DFT results

We ran RPBE at r2SCAN's lattice on a substitutional boron dopant complexed with a cobalt interstitial defect (B_Si–Co_i) in silicon-I (charge 0, C3v symmetry) and found that its mean bond length d_B–Si from the defect B to its 4 nearest Si atoms (64-atom host supercell, 1×1×1 k-mesh) is 2.143 Å.